DFT results

According to PET-OMat-S (machine-learned potential), fct iron platinum (uniaxially strained by +2% along [100]) has an energy difference ΔE with respect to the unstrained lattice of 3.934 meV per atom and an axial stress under uniaxial loading (tensile positive) of 4.376 GPa.
According to vdW-DF2, hcp aluminum (+1.6% strain along the [0001] axis, no transverse cell relaxation) (remark: doubtful) has an energy difference ΔE with respect to the unstrained lattice of 1.020 meV per atom.
At the r2SCAN+rVV10 level, orthorhombic Cu₂SiS₃ (Cmc2₁) (uniaxially strained by -2% along [100]) shows an energy difference ΔE with respect to the unstrained lattice of 2.372 meV per atom and an axial stress under uniaxial loading (tensile positive) of -2.176 GPa.
At the DFT-r2SCAN level, tetragonal Al₂GeS (I4̄2d) ((110) plane strained biaxially by -1.5%, remaining dimensions unchanged) shows an energy difference ΔE with respect to the unstrained lattice of 5.412 meV per atom and a mean in-plane stress (negative in compression) of -2.724 GPa.
According to PET-MAD-S 1.6 (machine-learned potential), SrAgSi3 (I4mm) (+2.4% biaxial strain in the (110) plane) has an energy difference ΔE with respect to the unstrained lattice of 7.085 meV per atom and a mean in-plane stress (negative in compression) of 2.373 GPa.
At the PET-OMat-S (machine-learned potential) level, hexagonal LaCu₂Ga₃ (P6/mmm) (biaxially strained by -0.8% in the (101̄0) plane) shows an energy difference ΔE with respect to the unstrained lattice of 1.327 meV per atom and a mean in-plane stress (negative in compression) of -1.473 GPa.
According to PET-OMat-S (machine-learned potential), monoclinic HgGa₂S₂Se₂ (C2) (+1.5% [100]/[010] shear strain) has an energy difference ΔE with respect to the unstrained lattice of 0.514 meV per atom and a shear component of the stress tensor of 0.421 GPa.
At the LAK level, Al3NPAs (Imm2) (+0.5% uniaxial strain along [010]) shows an energy difference ΔE with respect to the unstrained lattice of 0.208 meV per atom and an axial stress under uniaxial loading (tensile positive) of 0.809 GPa.
At the SevenNet-0 (machine-learned potential) level, rhombohedral CsCu₂BiCl₆ (R3̄) (uniaxially strained by -2% along [0001]) shows an energy difference ΔE with respect to the unstrained lattice of 0.216 meV per atom and an axial stress under uniaxial loading (tensile positive) of -0.092 GPa.
According to DFT-PBEsol, AlSb (aluminum antimonide) ((001) plane strained biaxially by -3.6%, remaining dimensions unchanged) has an energy difference ΔE with respect to the unstrained lattice of 31.46 meV per atom and a mean in-plane stress (negative in compression) of -5.109 GPa.
At the OFR2 level, MgZnS2 (P-4m2) (+2% biaxial strain in the (001) plane, other dimensions held) shows an energy difference ΔE with respect to the unstrained lattice of 6.864 meV per atom and a mean in-plane stress (negative in compression) of 2.786 GPa.
According to r2SCAN+SOC, tetragonal Cd₂Zn₃Te₅ (I4̄m2) (+2.4% [100]/[001] shear strain) has an energy difference ΔE with respect to the unstrained lattice of 1.438 meV per atom and a shear component of the stress tensor of 0.616 GPa.